Relaxed structures from a DFT study of these cases:
- an O vacancy with added H near the interface of amorphous SiO2 on amorphous InGaZnO4
- an O vacancy near the interface of amorphous SiO2 on amorphous InGaZnO4

They can include metastable forms and reference structures, such as a clean host or a free molecule. Learned potentials proposed many of the starting structures, and made any amorphous part.

A periodic cell (Ga20HIn20O149Si35Zn20, charge -1), relaxed in r2SCAN:
245
Lattice="11 0 0 0 11 0 0 0 26.3236" pbc="T T T"
O 7.453 9.855 0.018
O 4.643 10.275 0.017
O 6.827 4.488 0.074
Si 9.12 9.969 0.134
O 6.616 1.832 0.403
O 0.928 7.56 0.392
O 9.541 0.43 0.547
O 4.538 3.716 0.472
Ga 6.182 0.068 0.644
Zn 8.727 2.083 0.646
Zn 0.311 5.676 0.645
In 5.27 5.964 0.569
O 2.09 2.477 0.702
H 3.354 7.422 0.677
O 1.97 10.433 0.773
O 9.429 5.841 1.152
O 9.683 8.934 1.278
O 6.538 7.56 1.517
Zn 3.051 3.84 1.891
Ga 0.515 8.627 1.982
In 1.879 0.955 2.19
O 9.039 3.163 2.216
O 1.056 4.738 2.221
In 8.525 7.335 2.181
O 4.376 5.418 2.51
O 6.184 10.752 2.459
Zn 5.719 8.859 2.678
O 2.221 8.107 2.829
Ga 10.685 3.596 2.868
O 6.003 2.827 3.189
O 10.582 7.374 3.187
O 0.644 10.174 3.186
O 3.453 10.842 3.194
O 0.457 2.002 3.306
O 3.17 2.526 3.393
Zn 7.848 2.479 3.531
Zn 3.594 6.922 3.539
Ga 5.611 4.567 3.658
In 4.971 1.107 3.875
O 7.113 5.657 3.926
Zn 0.762 5.959 3.913
O 8.017 8.563 3.893
Ga 2.323 9.608 3.901
Zn 7.473 10.389 4.005
O 5.049 8.057 4.279
O 8.611 0.87 4.364
O 10.387 4.503 4.525
In 10.731 0.619 4.698
O 2.418 6.151 4.902
In 9.883 8.263 4.937
Ga 2.623 2.276 5.142
Zn 6.775 7.327 5.058
O 6.019 10.827 5.227
O 1.772 0.694 5.428
O 4.838 4.656 5.368
In 8.463 4.94 5.411
O 7.348 3.168 5.59
O 2.674 9.062 5.62
O 4.347 1.965 5.864
Zn 4.913 9.29 5.892
O 10.64 9.883 5.877
O 8.617 6.937 6.005
O 0.217 7.041 6.112
Ga 3.233 5.048 6.223
O 1.95 3.618 6.282
Zn 10.955 3.685 6.338
O 10.198 1.897 6.362
Ga 1.94 7.569 6.449
In 8.055 1.331 6.451
Ga 5.665 3.51 6.645
O 6.201 7.952 6.944
In 1.993 10.536 7.172
O 9.519 4.767 7.33
O 3.082 6.448 7.398
O 8.187 10.502 7.429
Ga 4.558 0.967 7.546
Ga 10.026 6.654 7.524
O 4.256 10.154 7.55
O 6.188 1.828 7.609
O 6.638 4.914 7.628
Zn 10.06 9.881 7.739
O 4.083 3.959 7.861
Ga 7.529 8.838 7.866
O 1.631 8.663 8.135
O 2.821 1.295 8.165
Zn 5.675 6.587 8.336
O 9.234 8.161 8.336
Zn 10.451 1.717 8.38
Ga 2.473 3.071 8.382
O 0.385 0.041 8.502
O 8.549 2.233 8.482
Ga 8.001 4.043 8.589
O 0.64 3.293 8.745
O 0.391 6.205 8.791
Ga 6.826 1.472 9.419
In 2.326 6.999 9.354
O 4.395 7.642 9.476
Ga 10.818 4.701 9.639
O 6.856 9.113 9.575
O 5.068 0.719 9.696
In 4.772 9.633 9.675
Zn 4.886 4.133 9.789
O 6.665 3.313 9.915
O 8.979 4.904 9.933
Zn 0.995 9.675 9.957
O 3.186 3.069 10.206
O 6.31 6.104 10.411
O 3.504 5.589 10.552
O 2.885 10.136 10.732
O 10.352 10.317 10.839
O 7.72 0.709 10.851
In 3.201 1.151 10.915
In 8.401 9.618 10.851
O 1.431 8.024 11.068
Ga 7.958 5.861 11.202
O 0.575 4.987 11.309
Ga 4.804 6.751 11.289
O 9.825 2.528 11.395
Zn 2.408 4.285 11.495
O 9.003 7.311 11.641
Ga 10.623 0.897 11.784
In 7.794 2.696 11.776
O 1.322 1.598 11.928
O 4.79 8.502 12.036
O 5.771 2.526 12.339
In 0.182 6.923 12.318
Zn 10.631 3.845 12.594
O 7.654 4.667 12.578
In 2.734 8.957 12.701
O 7.611 9.478 12.78
O 3.654 1.129 13.015
O 4.606 5.728 13.055
O 9.972 0.076 13.378
O 2.49 4.182 13.434
O 2.226 6.884 13.371
Si 5.155 1.548 13.511
Zn 8.553 7.913 13.525
Ga 5.798 9.21 13.496
O 5.977 0.144 13.628
Zn 7.953 0.236 13.6
O 10.292 5.513 13.629
O 10.446 8.407 13.671
O 1.407 10.178 13.759
In 5.994 4.233 13.873
Si 3.152 5.638 13.869
In 1.948 2.029 13.952
O 8.264 2.116 13.978
O 10.906 2.694 14.124
Si 10.865 9.905 14.125
O 6.695 7.781 14.39
O 4.131 9.24 14.496
O 5.137 2.54 14.763
Si 9.509 2.554 14.948
Si 9.806 5.464 15.169
O 8.699 6.656 15.389
O 9.135 4.036 15.51
O 6.392 5.319 15.514
O 3.454 5.67 15.462
Si 7.048 6.746 15.604
O 10.367 10.04 15.682
O 2.137 2.023 15.939
O 0.076 5.701 16.125
Si 4.112 9.724 16.059
O 9.758 1.561 16.196
O 5.413 10.661 16.259
O 2.787 10.53 16.483
O 7.922 10.8 16.524
Si 9.53 0.026 16.651
O 4.425 3.767 17.037
Si 3.635 5.153 16.991
O 6.711 7.417 17.034
Si 2.511 1.016 17.11
O 4.291 8.497 17.084
Si 6.527 0.233 17.259
O 6.341 1.835 17.438
O 2.143 4.997 17.624
Si 0.623 5.545 17.626
Si 4.975 2.573 17.947
O 4.506 6.14 17.945
Si 5.319 7.526 17.863
O 3.817 1.446 17.989
O 1.326 0.922 18.203
O 9.987 10.768 18.174
O 0.59 7.039 18.263
O 10.658 4.567 18.489
O 6.434 10.567 18.731
Si 10.983 0.715 19.04
O 10.161 2.088 19.25
O 5.781 8.091 19.317
O 5.294 3.169 19.427
O 2.618 8.089 19.639
Si 1.137 7.43 19.72
Si 10.404 3.589 19.753
Si 5.886 9.614 19.908
O 4.359 9.944 20.363
O 0.332 0.083 20.479
O 3.127 4.203 20.536
O 0.157 8.48 20.46
O 9.134 4.075 20.644
O 1.226 6.088 20.598
O 0.69 3.554 20.727
Si 4.699 3.917 20.715
Si 3.349 8.81 20.904
O 5.364 5.38 20.967
Si 1.737 4.68 21.172
O 6.782 9.788 21.228
Si 0.62 9.762 21.352
O 2.188 9.568 21.737
O 4.079 7.652 21.784
O 4.909 3.006 22.029
Si 8.817 3.964 22.227
Si 5.029 6.402 22.18
O 7.489 3.098 22.476
O 6.46 6.947 22.661
O 10.836 9.84 22.741
O 6.098 0.858 22.8
O 1.817 4.89 22.769
O 8.899 8.084 22.824
Si 6.777 10.387 22.762
O 8.61 5.443 22.871
Si 6.09 2.447 22.978
O 10.1 3.362 23.006
O 8.352 10.637 23.113
Si 7.95 6.865 23.261
O 4.294 5.554 23.379
Si 9.44 9.497 23.448
O 6.072 9.417 23.799
Si 2.86 5.054 23.987
O 5.783 2.893 24.502
Si 10.485 3.347 24.587
O 2.879 3.606 24.715
O 0.652 2.26 24.816
O 7.835 6.881 24.883
O 2.421 6.249 25.017
O 9.691 9.414 25.034
O 2.902 0.857 25.081
O 2.733 8.983 25.14
O 10.828 4.831 25.206
O 9.057 3.06 25.337
Si 2.171 2.296 25.412
In 6.089 8.252 25.479
In 8.664 5.15 25.739
Si 2.356 7.604 25.93
Si 3.057 10.431 25.909
Si 5.885 3.176 26.1

A periodic cell (Ga20HIn20O149Si35Zn20, charge -2, net moment 1 μB), relaxed in r2SCAN:
245
Lattice="11 0 0 0 11 0 0 0 26.3236" pbc="T T T"
O 7.636 10.071 0.043
O 6.484 4.412 0.183
Si 9.249 10.053 0.224
O 6.828 1.777 0.357
O 0.879 7.662 0.426
O 4.398 2.769 0.54
Zn 8.764 2.034 0.637
In 5.269 6.246 0.638
Ga 6.26 0.069 0.725
O 9.906 0.484 0.71
O 1.702 2.616 0.657
Zn 0.121 5.796 0.709
H 3.322 7.589 0.65
O 2.075 10.562 0.848
O 9.198 5.991 1.201
O 9.658 8.973 1.367
In 0.845 0.928 1.669
O 6.301 7.77 1.725
Zn 3.165 3.559 1.821
Ga 0.424 8.53 2.121
O 8.947 3.167 2.193
O 0.803 4.864 2.285
In 8.307 7.478 2.266
O 4.293 5.295 2.455
O 6.308 10.868 2.547
Zn 5.232 9.063 2.769
Ga 10.538 3.68 2.932
O 2.081 8.103 2.952
O 0.575 10.236 3.11
O 6.006 2.851 3.192
O 3.814 10.366 3.188
O 0.291 2.04 3.317
O 3.134 2.372 3.339
O 10.418 7.384 3.289
Zn 3.468 6.829 3.506
Zn 7.811 2.398 3.552
Ga 5.585 4.582 3.641
In 4.87 1.116 3.659
O 7.119 5.639 3.949
Ga 2.275 9.746 3.897
Zn 0.637 5.971 3.985
O 7.933 8.591 4.07
O 4.948 7.863 4.333
Zn 7.29 10.378 4.273
O 8.557 0.827 4.453
O 10.264 4.488 4.627
In 10.72 0.592 4.737
O 2.329 6.096 4.925
Ga 2.62 2.219 5.073
Zn 6.675 7.264 5.053
In 9.781 8.266 5.067
O 1.887 0.543 5.249
O 4.856 4.719 5.377
O 5.692 10.79 5.37
In 8.369 4.935 5.537
O 2.617 9.006 5.615
O 4.438 2.067 5.698
O 7.32 3.11 5.671
Zn 4.721 9.007 5.914
O 10.81 9.827 5.873
O 1.956 3.538 6.215
Ga 3.212 5.002 6.203
O 8.567 6.928 6.184
O 0.153 7.001 6.171
O 10.272 1.851 6.395
Zn 10.963 3.675 6.366
Ga 1.889 7.514 6.439
In 8.126 1.337 6.562
Ga 5.624 3.468 6.622
Ga 4.774 0.672 6.945
O 6.166 7.84 6.965
O 8.283 10.293 7.033
In 2.026 10.475 7.153
O 9.52 4.709 7.406
O 3.028 6.389 7.394
Ga 10.006 6.62 7.618
O 4.277 9.995 7.584
O 6.194 1.594 7.7
O 6.66 4.827 7.654
Zn 10.119 9.841 7.716
O 4.096 3.912 7.827
Ga 7.539 8.775 7.766
O 3.043 1.196 7.856
O 1.623 8.607 8.165
Ga 2.568 2.876 8.318
Zn 10.509 1.685 8.428
Zn 5.73 6.515 8.377
O 0.441 0.017 8.485
O 8.602 2.149 8.531
O 9.241 8.178 8.455
Ga 8.013 3.941 8.618
O 0.731 3.23 8.705
O 0.371 6.154 8.855
In 2.35 6.913 9.351
O 6.888 9.285 9.427
O 4.411 7.576 9.502
Ga 6.685 1.335 9.563
Ga 10.861 4.593 9.642
Zn 4.865 4.019 9.743
In 4.752 9.587 9.664
O 6.647 3.227 9.914
Zn 1.047 9.593 9.942
O 9.008 4.766 9.991
O 5.097 0.568 10.13
O 3.194 2.914 10.159
O 6.411 6.164 10.396
O 3.597 5.465 10.534
In 8.5 9.45 10.713
O 2.851 10.07 10.778
O 10.411 10.261 10.801
O 7.817 0.691 10.94
In 3.265 1.064 11.068
O 1.482 7.923 11.068
Ga 8.028 5.842 11.192
O 0.653 4.905 11.299
Ga 4.852 6.687 11.28
O 9.925 2.485 11.358
Zn 2.472 4.169 11.466
O 9.1 7.275 11.594
In 7.88 2.74 11.728
Ga 10.69 0.838 11.756
O 1.381 1.55 12.002
O 4.808 8.428 12.048
In 0.234 6.848 12.313
O 5.844 2.522 12.387
Zn 10.736 3.771 12.591
O 7.697 4.677 12.579
O 7.61 9.377 12.607
In 2.764 8.886 12.704
O 4.661 5.683 13.054
Zn 7.991 0.239 13.187
O 3.721 1.128 13.15
O 10.011 0.018 13.33
O 2.557 4.123 13.425
O 2.266 6.823 13.379
Zn 8.591 7.92 13.481
Ga 5.849 9.188 13.451
O 6.064 0.107 13.593
Si 5.256 1.527 13.565
O 10.341 5.45 13.617
O 10.477 8.352 13.657
O 1.441 10.105 13.779
O 8.334 2.082 13.887
In 6.07 4.206 13.893
Si 3.208 5.585 13.86
In 1.996 2.007 14.03
O 10.963 2.66 14.143
Si 10.887 9.855 14.108
O 6.791 7.833 14.425
O 4.197 9.231 14.488
O 5.287 2.503 14.832
Si 9.533 2.508 14.907
Si 9.845 5.416 15.156
O 8.755 6.616 15.389
O 9.155 3.991 15.481
O 6.411 5.355 15.505
O 3.497 5.633 15.456
Si 7.116 6.757 15.614
O 10.365 9.997 15.655
O 2.148 2.026 16.028
Si 4.192 9.749 16.035
O 0.114 5.662 16.117
O 9.776 1.525 16.161
O 5.444 10.752 16.222
O 2.857 10.534 16.468
O 7.945 10.788 16.571
Si 9.547 10.997 16.628
Si 3.683 5.165 16.997
O 4.472 3.78 17.072
O 6.797 7.401 17.065
O 4.412 8.546 17.082
Si 2.582 0.99 17.155
Si 6.556 0.273 17.256
O 6.399 1.872 17.504
O 2.188 5.02 17.631
Si 0.667 5.563 17.62
O 4.545 6.177 17.934
Si 5.396 7.545 17.873
O 3.881 1.453 18.027
Si 5.023 2.599 18
O 10.051 10.75 18.141
O 0.647 7.068 18.239
O 1.447 0.787 18.285
O 10.695 4.622 18.51
O 6.416 10.573 18.702
Si 0.035 0.689 19.02
O 10.3 2.112 19.116
O 5.833 8.102 19.341
O 5.298 3.228 19.481
O 2.642 8.158 19.628
Si 10.425 3.584 19.721
Si 1.168 7.478 19.702
Si 5.947 9.635 19.912
O 0.173 8.525 20.425
O 4.436 9.968 20.414
O 0.245 0.125 20.514
O 9.064 3.899 20.535
O 3.095 4.257 20.513
O 1.246 6.156 20.613
Si 4.667 4.003 20.74
O 0.646 3.626 20.779
Si 3.354 8.883 20.905
O 5.323 5.475 20.994
Si 1.723 4.739 21.194
O 6.93 9.867 21.166
Si 0.601 9.797 21.348
O 2.184 9.67 21.694
O 4.008 7.714 21.823
O 4.836 3.142 22.092
Si 8.756 4.219 22.09
O 8.628 5.82 22.203
Si 5.009 6.502 22.209
O 6.389 1.146 22.423
O 7.374 3.569 22.594
Si 6.878 10.622 22.631
O 6.398 7.157 22.683
O 10.843 9.809 22.749
O 1.848 4.935 22.79
Si 6.105 2.627 22.957
O 9.98 3.724 23.018
O 8.788 8.222 23.098
Si 7.926 6.873 23.196
O 8.417 10.767 23.165
O 4.302 5.671 23.432
Si 9.468 9.607 23.548
O 5.92 9.89 23.654
Si 2.846 5.231 24.027
O 5.764 2.757 24.522
O 0.689 2.501 24.588
Si 10.451 3.544 24.56
O 7.784 6.424 24.714
O 2.89 3.862 24.898
O 2.35 6.503 24.92
O 2.815 1.028 25.093
In 5.671 8.497 25.104
O 9.87 9.63 25.11
O 2.707 9.18 25.163
O 9.093 3.034 25.345
O 10.712 4.963 25.305
Si 2.117 2.49 25.406
Si 2.288 7.783 25.931
Si 3.084 10.632 25.934
In 8.438 4.978 25.962
Si 5.792 2.959 26.148
O 4.683 10.446 26.299

A periodic cell (Ga20HIn20O149Si35Zn20, net moment 1 μB), relaxed in r2SCAN:
245
Lattice="11 0 0 0 11 0 0 0 26.3236" pbc="T T T"
O 6.622 4.518 0.054
O 7.699 10.161 0.093
Si 9.371 10.127 0.186
O 7.004 1.879 0.339
O 1.008 7.693 0.407
O 4.597 2.862 0.52
O 10.018 0.534 0.587
H 3.496 7.566 0.566
Zn 8.992 2.119 0.653
O 1.94 2.692 0.692
Zn 0.162 5.825 0.665
In 5.242 6.037 0.717
Ga 6.341 0.266 0.797
O 2.255 10.614 0.825
O 9.203 6.1 0.995
O 6.29 7.887 1.289
O 9.735 9.034 1.333
Zn 3.355 3.546 1.842
In 1.444 1.055 1.972
Ga 0.502 8.584 2.083
O 8.946 3.194 2.243
In 8.406 7.526 2.172
O 0.753 4.895 2.257
O 4.328 5.252 2.488
O 6.312 10.863 2.561
Zn 5.214 9.122 2.707
Ga 10.547 3.686 2.949
O 2.129 8.104 2.942
O 0.669 10.269 3.081
O 3.037 2.196 3.243
O 5.957 2.811 3.163
O 10.453 7.408 3.212
O 3.783 10.388 3.173
O 0.321 2.068 3.373
Zn 7.791 2.389 3.538
Zn 3.481 6.844 3.561
In 4.885 1.072 3.735
Ga 5.626 4.531 3.707
O 7.112 5.634 3.864
O 7.914 8.579 3.922
Zn 0.64 5.977 3.979
Ga 2.292 9.712 3.96
O 5.024 7.885 4.204
Zn 7.298 10.347 4.331
O 8.532 0.816 4.437
O 10.277 4.504 4.625
In 10.687 0.571 4.704
O 2.341 6.07 4.909
Zn 6.71 7.257 5.03
In 9.768 8.235 5.001
Ga 2.559 2.171 5.059
O 1.876 0.474 5.242
O 4.841 4.701 5.384
O 5.677 10.76 5.371
In 8.373 4.915 5.485
O 4.379 2.048 5.641
O 7.285 3.121 5.607
O 2.662 8.948 5.633
O 10.763 9.801 5.813
Zn 4.735 8.979 5.923
O 8.516 6.917 6.038
O 1.921 3.526 6.14
O 0.135 6.979 6.111
Ga 3.184 4.971 6.219
O 10.268 1.829 6.37
Zn 10.942 3.663 6.382
In 8.123 1.368 6.548
Ga 1.858 7.493 6.468
Ga 5.613 3.473 6.66
Ga 4.709 0.685 6.947
O 6.145 7.846 6.941
O 8.22 10.312 7.011
In 2.007 10.447 7.182
O 9.485 4.737 7.361
O 2.996 6.364 7.401
O 6.13 1.666 7.63
O 6.63 4.847 7.633
Ga 9.997 6.603 7.574
O 4.253 10.005 7.585
Zn 10.076 9.824 7.667
O 2.982 1.212 7.8
O 4.047 3.897 7.811
Ga 7.502 8.793 7.786
O 1.572 8.588 8.139
Ga 2.527 2.871 8.347
O 9.214 8.146 8.323
Zn 10.468 1.671 8.433
Zn 5.708 6.534 8.398
O 8.58 2.211 8.467
O 0.382 10.987 8.476
Ga 7.972 3.976 8.626
O 0.684 3.238 8.669
O 0.362 6.141 8.806
In 2.309 6.92 9.367
Ga 6.554 1.401 9.501
O 4.368 7.581 9.499
O 6.848 9.222 9.458
Ga 10.826 4.611 9.633
In 4.707 9.587 9.692
Zn 4.809 4.056 9.776
O 6.586 3.258 9.894
O 4.983 0.599 10.041
O 8.979 4.81 9.959
Zn 0.954 9.605 9.981
O 3.138 2.92 10.165
O 6.356 6.142 10.402
O 3.542 5.477 10.541
O 7.709 0.719 10.766
In 8.361 9.656 10.812
O 2.788 10.072 10.774
O 10.334 10.309 10.844
In 3.196 1.067 11.089
O 1.405 7.932 11.057
Ga 7.983 5.825 11.209
O 0.581 4.911 11.299
Ga 4.813 6.694 11.297
O 9.835 2.466 11.4
Zn 2.398 4.181 11.468
O 9.024 7.269 11.64
Ga 10.637 0.852 11.845
In 7.793 2.634 11.765
O 1.324 1.58 12.016
O 4.777 8.462 12.035
In 0.162 6.871 12.327
O 5.768 2.487 12.369
Zn 10.615 3.803 12.593
O 7.658 4.61 12.555
In 2.715 8.89 12.714
O 7.594 9.474 12.733
O 4.623 5.698 13.047
O 3.654 1.113 13.157
O 9.968 0.024 13.422
O 2.519 4.136 13.415
O 2.227 6.83 13.362
Zn 8.542 7.919 13.491
Ga 5.782 9.196 13.486
Si 5.18 1.529 13.575
O 10.283 5.472 13.632
O 5.995 0.119 13.672
Zn 7.963 0.185 13.689
O 10.434 8.361 13.709
O 1.404 10.111 13.778
In 6.031 4.21 13.886
Si 3.167 5.595 13.857
In 1.946 2.058 14.037
O 8.274 2.09 13.976
O 10.902 2.691 14.144
Si 10.869 9.853 14.168
O 6.708 7.791 14.378
O 4.116 9.234 14.499
O 5.209 2.531 14.817
Si 9.5 2.553 14.958
Si 9.795 5.455 15.175
O 8.695 6.648 15.394
O 9.113 4.03 15.518
O 6.377 5.335 15.51
O 3.457 5.62 15.451
Si 7.048 6.755 15.599
O 10.396 10.026 15.732
O 2.118 2.058 16.022
O 0.068 5.696 16.128
Si 4.088 9.73 16.059
O 9.767 1.567 16.206
O 5.397 10.656 16.269
O 7.926 10.806 16.45
O 2.774 10.551 16.502
Si 9.532 0.034 16.656
Si 3.635 5.131 16.989
O 6.696 7.436 17.021
O 4.43 3.751 17.067
O 4.266 8.498 17.08
Si 6.543 0.223 17.23
Si 2.495 1.022 17.169
O 6.346 1.816 17.445
O 2.14 4.985 17.62
Si 0.632 5.563 17.623
Si 5.302 7.528 17.846
O 4.496 6.138 17.932
O 3.815 1.437 18.038
Si 4.985 2.553 17.966
O 0.639 7.063 18.248
O 9.925 10.844 18.205
O 1.302 0.928 18.263
O 10.65 4.633 18.52
O 6.525 10.534 18.695
Si 10.932 0.778 19.076
O 10.143 2.172 19.322
O 5.766 8.089 19.307
O 5.338 3.149 19.442
O 2.652 8.213 19.568
Si 1.212 7.475 19.686
Si 10.387 3.686 19.8
Si 5.943 9.612 19.873
O 4.44 10.021 20.346
O 0.234 0.115 20.516
O 3.123 4.082 20.527
O 0.208 8.487 20.452
O 1.407 6.147 20.577
Si 4.708 3.907 20.703
O 9.138 4.251 20.701
O 0.661 3.659 20.784
Si 3.377 8.917 20.842
O 5.279 5.415 20.909
Si 1.798 4.711 21.172
O 6.862 9.757 21.192
Si 0.634 9.79 21.329
O 4.063 7.736 21.732
O 2.22 9.688 21.669
O 4.978 3.058 22.052
Si 5.038 6.5 22.082
Si 8.814 4.043 22.272
O 7.578 3.039 22.438
O 6.515 7.054 22.398
O 6.149 0.837 22.718
O 10.892 9.786 22.749
Si 6.841 10.381 22.702
O 1.945 4.933 22.772
Si 6.164 2.425 22.936
O 10.144 3.542 23.023
O 8.948 8.034 23.001
O 8.433 5.419 23.116
O 8.401 10.6 23.131
Si 7.822 6.929 23.293
O 4.408 5.726 23.391
Si 9.514 9.49 23.489
O 6.113 9.401 23.745
Si 2.956 5.258 23.981
O 5.915 2.819 24.479
Si 10.582 3.567 24.583
O 0.823 2.545 24.708
O 3.044 3.904 24.882
O 2.452 6.524 24.885
O 7.468 6.961 24.898
O 3.018 1.079 25.103
O 9.811 9.502 25.076
O 10.787 5.072 25.195
O 2.853 9.202 25.156
Si 2.292 2.534 25.43
O 9.188 3.17 25.376
In 6.352 8.702 25.603
In 8.507 5.189 25.663
Si 2.398 7.803 25.884
Si 3.246 10.649 25.901
Si 5.968 3.027 26.082
O 4.879 10.436 26.275

A periodic cell (Ga20HIn20O149Si35Zn20, charge -1), relaxed in r2SCAN:
245
Lattice="11 0 0 0 11 0 0 0 26.3236" pbc="T T T"
O 7.542 10.015 0.027
O 4.665 10.384 0.028
O 6.476 4.519 0.153
Si 9.182 9.986 0.19
O 6.729 1.832 0.34
O 0.882 7.584 0.432
O 9.787 0.451 0.635
Zn 8.689 2.058 0.621
O 1.649 2.484 0.62
O 4.34 3.007 0.578
Ga 6.21 0.117 0.727
Zn 0.136 5.721 0.673
In 5.295 6.295 0.704
H 3.308 7.392 0.693
O 1.993 10.451 0.808
O 9.229 5.941 1.194
O 9.644 8.94 1.338
In 0.727 0.818 1.593
O 6.378 7.872 1.686
Zn 2.912 3.567 1.811
Ga 0.457 8.507 2.095
O 8.984 3.14 2.183
O 0.929 4.77 2.216
In 8.349 7.412 2.317
O 4.386 5.445 2.421
O 6.34 10.941 2.542
Zn 5.282 9.145 2.793
Ga 10.598 3.633 2.89
O 2.136 8.15 2.919
O 6.046 2.905 3.146
O 0.549 10.204 3.102
O 3.825 10.445 3.144
O 0.323 1.984 3.248
O 10.473 7.343 3.259
O 3.18 2.512 3.376
Zn 3.525 6.915 3.527
In 4.885 1.195 3.644
Zn 7.833 2.418 3.561
Ga 5.62 4.628 3.605
O 7.174 5.694 3.871
Ga 2.299 9.796 3.873
Zn 0.694 5.938 3.974
O 8.002 8.639 4.05
O 5.03 7.924 4.327
Zn 7.315 10.406 4.275
O 8.586 0.847 4.458
O 10.338 4.473 4.563
In 10.747 0.609 4.731
O 2.387 6.105 4.881
In 9.851 8.284 5.03
Ga 2.645 2.249 5.089
Zn 6.754 7.304 5.072
O 1.919 0.558 5.208
O 4.91 4.763 5.345
O 5.711 10.82 5.345
In 8.435 4.944 5.461
O 7.362 3.147 5.622
O 2.651 9.032 5.584
O 4.475 2.107 5.67
Zn 4.763 9.032 5.927
O 10.826 9.854 5.878
O 8.607 6.923 6.078
O 0.202 7.003 6.12
O 1.986 3.581 6.21
Ga 3.262 5.034 6.188
O 10.328 1.872 6.378
Zn 0.004 3.699 6.382
Ga 1.922 7.551 6.43
In 8.173 1.384 6.556
Ga 5.666 3.509 6.605
Ga 4.793 0.705 6.914
O 6.219 7.875 6.975
O 8.29 10.365 7.12
In 2.043 10.497 7.138
O 9.556 4.743 7.347
O 3.072 6.431 7.366
O 6.208 1.662 7.646
O 6.688 4.862 7.63
Ga 10.045 6.627 7.566
O 4.303 10.032 7.572
Zn 10.139 9.859 7.726
O 3.049 1.242 7.779
O 4.123 3.949 7.803
Ga 7.571 8.814 7.808
O 1.644 8.63 8.136
Ga 2.592 2.912 8.304
Zn 10.534 1.704 8.432
Zn 5.771 6.55 8.39
O 9.279 8.168 8.363
O 0.467 0.034 8.492
O 8.646 2.223 8.484
Ga 8.029 3.985 8.607
O 0.75 3.256 8.692
O 0.416 6.165 8.807
In 2.367 6.942 9.336
Ga 6.635 1.399 9.499
O 4.424 7.598 9.501
O 6.894 9.215 9.482
Ga 10.882 4.63 9.623
Zn 4.876 4.071 9.741
In 4.759 9.607 9.665
O 6.652 3.263 9.897
O 9.032 4.823 9.948
Zn 1.038 9.619 9.955
O 5.06 0.605 10.058
O 3.205 2.938 10.141
O 6.4 6.141 10.399
O 3.589 5.494 10.527
O 7.777 0.719 10.795
In 8.435 9.634 10.792
O 2.855 10.088 10.779
O 10.402 10.303 10.82
In 3.261 1.089 11.066
O 1.472 7.943 11.051
Ga 8.031 5.833 11.194
O 0.637 4.919 11.295
Ga 4.856 6.706 11.284
O 9.896 2.479 11.39
Zn 2.459 4.191 11.448
O 9.076 7.274 11.626
In 7.852 2.666 11.742
Ga 10.698 0.858 11.802
O 1.384 1.584 12.001
O 4.824 8.455 12.049
In 0.22 6.87 12.303
O 5.832 2.503 12.377
Zn 10.686 3.8 12.59
O 7.71 4.631 12.555
In 2.767 8.897 12.704
O 7.643 9.46 12.711
O 4.67 5.7 13.046
O 3.713 1.126 13.147
O 10.026 0.03 13.378
O 2.566 4.141 13.406
O 2.274 6.836 13.362
Zn 8.593 7.913 13.482
Ga 5.841 9.197 13.481
Zn 8.017 0.207 13.565
Si 5.24 1.536 13.574
O 10.331 5.47 13.619
O 6.052 0.122 13.655
O 10.484 8.359 13.672
O 1.451 10.108 13.784
In 6.079 4.218 13.881
Si 3.214 5.6 13.852
In 2.003 2.055 14.025
O 8.331 2.09 13.957
O 10.96 2.684 14.143
Si 10.906 9.852 14.136
O 6.777 7.809 14.4
O 4.189 9.232 14.508
O 5.267 2.533 14.821
Si 9.555 2.534 14.948
Si 9.848 5.442 15.162
O 3.498 5.632 15.45
O 8.751 6.635 15.397
O 9.173 4.015 15.512
O 6.422 5.346 15.507
Si 7.107 6.758 15.61
O 10.374 9.997 15.682
O 2.161 2.05 16.016
O 0.127 5.69 16.107
Si 4.166 9.745 16.059
O 9.809 1.533 16.189
O 5.44 10.718 16.267
O 2.834 10.546 16.479
O 7.947 10.812 16.55
Si 9.559 0.004 16.651
Si 3.677 5.162 16.994
O 6.769 7.428 17.044
O 4.457 3.772 17.073
O 4.361 8.537 17.105
Si 2.559 1.011 17.152
Si 6.557 0.26 17.28
O 6.383 1.858 17.509
O 2.183 5.037 17.632
Si 0.656 5.564 17.615
O 4.551 6.162 17.932
Si 5.376 7.543 17.87
O 3.861 1.447 18.034
Si 5.005 2.589 17.998
O 10.03 10.748 18.169
O 1.393 0.86 18.258
O 0.599 7.059 18.254
O 10.684 4.592 18.476
O 6.454 10.567 18.739
Si 0.009 0.71 19.035
O 10.21 2.1 19.172
O 5.825 8.093 19.339
O 5.285 3.207 19.481
O 2.61 8.121 19.637
Si 10.391 3.594 19.713
Si 1.126 7.464 19.714
Si 5.917 9.622 19.922
O 0.149 8.524 20.445
O 4.39 9.946 20.382
O 0.282 0.128 20.512
O 9.057 4.005 20.542
O 3.084 4.263 20.517
O 1.193 6.137 20.62
O 0.634 3.598 20.746
Si 4.649 3.966 20.743
Si 3.337 8.844 20.901
O 5.33 5.42 21.025
Si 1.694 4.719 21.174
O 6.827 9.834 21.235
Si 0.606 9.796 21.353
O 2.18 9.628 21.717
O 4.014 7.679 21.811
O 4.794 3.065 22.076
Si 8.719 4.09 22.119
Si 4.982 6.453 22.225
O 7.362 3.317 22.497
O 8.571 5.641 22.529
O 6.154 0.976 22.695
O 6.377 7.066 22.731
Si 6.815 10.506 22.735
O 1.791 4.897 22.776
O 10.841 9.845 22.756
O 8.815 8.193 22.929
Si 6.023 2.543 22.989
O 9.962 3.529 22.98
O 8.381 10.743 23.149
Si 7.906 6.907 23.241
O 4.255 5.609 23.433
Si 9.444 9.579 23.487
O 6.052 9.607 23.8
Si 2.804 5.125 24.006
O 5.706 2.887 24.533
Si 10.388 3.454 24.539
O 0.591 2.37 24.615
O 2.816 3.72 24.821
O 7.797 6.76 24.853
O 2.333 6.349 24.98
O 2.802 0.918 25.095
O 9.761 9.524 25.072
O 10.67 4.902 25.244
O 2.762 9.034 25.205
O 8.987 3.06 25.327
Si 2.052 2.366 25.367
In 6.047 8.399 25.402
In 8.439 5.068 25.884
Si 3.068 10.516 25.943
Si 2.3 7.652 25.951
Si 5.729 3.067 26.159
